Calculated properties

tetragonal Mg-Ir-Zn compound Mg6IrZn (I4/mmm), Cu replacing Zn, substitution level 1/9 by HSE06 => substitution energy -0.21 eV
In3Ga5P7As (Pmm2), Zn substituting for Ga (site 4 of 5), 1 in 10 by r²SCAN => substitution energy 0.82 eV
Sr2CoPdN (P4/mmm), Hf substituting for Sr, 1 in 12 by HSE06 => substitution energy -0.27 eV
trigonal Ba3Ti2PbO9 (barium titanium lead oxide) (P-3m1), N replacing O (next to 2 Ti), substitution level 1/18 by SOGGA (remark: doubtful: it includes the strain energy of another functional's geometry) => substitution energy 5.02 eV
orthorhombic PbGaBO4 (Pnma), Si replacing Ga, substitution level 1/4 by mBEEF (remark: doubtful: it includes the strain energy of another functional's geometry) => substitution energy -0.31 eV
hexagonal Ti6Ga2P (titanium gallium phosphide) (P-62m), Al replacing Ga, substitution level 1/6 by HSE06 => substitution energy 0.48 eV
tetragonal Fe2AlSi (iron aluminum silicide) (P4/mmm), Co replacing Fe, substitution level 1/16 by PET-OMat-S (machine-learned potential) => substitution energy -0.47 eV
rhombohedral SnSb2Te4 (R-3m), Ga replacing Sn, substitution level 1/4 by rev-vdW-DF2 => substitution energy 0.23 eV